PBEsol on HSE06 geometries predicts that interstitial vanadium (V, which isn't a vacancy) in diamond cubic Si in Fd-3m (charge +2, spin 3/2, about Td symmetry, nucleus: Si with 4 Si at 2.35 to 2.36 Å, 5.96 Å from the atom with the most spin, mean of 12 alike) (remark: the isotropic part lacks core polarization) has an isotropic part of the ²⁹Si hyperfine tensor of -1.61 MHz and an axial component b of the ²⁹Si hyperfine tensor (A∥ = a + 2b) of -0.30 MHz.